{"formula": "the reaction Hf(CH3)2* → Hf(CH2)(CH3)* + H* on Hf/N-terminated HfN(100)", "xc": "optB88-vdW//rev-vdW-DF2", "remark": "this method puts whole depositions too far uphill; the program warned about an electronic state", "reaction energy with each species adsorbed separately [eV]": -0.02}
{"formula": "c-Si", "case": "pair made of a substitutional Al dopant and the Cr interstitial, charge +1, spin 2, about Cs symmetry, nucleus: Si with 4 Si at 2.33 to 2.36 Å, 4.86 Å from the atom with the most spin, mean of 2 alike", "xc": "HSE06 hybrid DFT", "remark": "the isotropic part lacks core polarization", "²⁹Si HFC A_xx (principal value of smallest magnitude) [MHz]": -4.72, "²⁹Si A-tensor principal component of second-largest magnitude [MHz]": -4.83, "silicon-29 hyperfine interaction along the principal axis of strongest coupling [MHz]": -5.69}
{"formula": "amorphous phase of In-Ga-Zn-O with 1:3:6 cation stoichiometry", "case": "O atom (neighbours Ga at 1.86 Å (which has 3 O), Zn at 1.95 Å (4 O), Zn at 1.99 Å (4 O), Zn at 2.20 Å (5 O); 2.77 Å from the defect) at an O vacancy (charge +1; the missing O was bonded to 1 Ga and 2 Zn; nearest metals Ga at 1.6 Å, Zn at 1.7 Å, Zn at 2.6 Å, Ga at 3.0 Å and Zn at 3.7 Å)", "xc": "HSE06 on r2SCAN geometries", "remark": "a learned potential made the glass; this form is never the stable one in HSE06", "N_s↑ − N_s↓ in the atom's PAW sphere [electrons]": 0.004, "p-electron spin moment of the atom within its PAW sphere [electrons]": 0.065}
{"formula": "Si-doped monoclinic Hf₀.₅Zr₀.₅O₂ (P21/c) with 6.25% of cation sites substituted", "case": "clamped to the polar phase's (001) plane at +1% biaxial strain, in its own lowest orientation, one quasi-random Hf15Zr15Si2O64 cell", "xc": "DFT-LDA", "remark": "not checked against measurements", "direction-averaged clamped-strain static permittivity": 18.0, "static relative permittivity perpendicular to the film, strain fixed, long and twofold axes in-plane": 20.4, "tr(ε_∞)/3": 5.03, "smallest principal static relative permittivity, strain-clamped": 15.7, "middle principal static relative permittivity at fixed strain": 17.9, "largest principal static relative permittivity ε^S": 20.5}
{"formula": "hydroxylated (101) surface of α-cristobalite SiO₂, 4.9 OH nm⁻², all single silanols", "case": "reaction O-TaCl4* + BEt3 → O-TaEtCl3* + BEt2Cl (ligand swap with a co-reactant; following O-H* + TaCl5 → O-TaCl4* + HCl; the grafted Ta is bonded to one O and one OH of the surface), 1.63 nm² cell", "xc": "rev-vdW-DF2//r2SCAN+rVV10", "remark": "not checked against measurements; a higher saddle may lie on the way", "activation energy with respect to the adsorbed reactant [eV]": 1.15, "transition-state energy relative to the separated reactants [eV]": 0.65, "reverse barrier from the adsorbed products [eV]": 0.51, "E_a,overall incl. desorption (largest energy increase from any state to a later one) [eV]": 1.15}
{"formula": "α-Al₂O₃", "sg": "R3̄c", "case": "pair made of C on the Al site and N on the O site, charge 0, atom: C with 1 N at 1.29 Å and 2 O at 1.36 to 1.37 Å, part of the defect", "xc": "r2SCAN ΔSCF", "remark": "such values missed their lab check", "initial-state contribution to the C 1s core-level shift relative to substitutional C on the Al site in charge state +1 [eV]": -2.06}
{"formula": "wurtzite GaN with Li on 12.5% of the cation sites and Zr on 25% of the cation sites", "case": "stress-free, one quasi-random Ga30Zr12Li6N48 cell", "xc": "DFT (PBEsol)", "remark": "not checked against measurements", "static dielectric constant perpendicular to c at fixed strain": 12.10, "static dielectric constant parallel to c at constant strain, ε_∥^S": 20.45}
{"formula": "amorphous phase of In-Ga-Zn-O with 2:1:2 cation stoichiometry", "case": "In atom (bonded to 6 O; 3.83 Å from the defect) at interstitial H (charge -1; as H on metal; nearest metals In at 1.9 Å, In at 2.0 Å, Zn at 3.1 Å, Zn at 3.3 Å and Zn at 3.5 Å)", "xc": "LAK on r2SCAN geometries", "remark": "such values missed their lab check, which had only other elements; a learned potential made the glass; usually not the lowest form at this charge; includes a lasting rearrangement of the glass", "C_Q(¹¹⁵In) [MHz]": 308}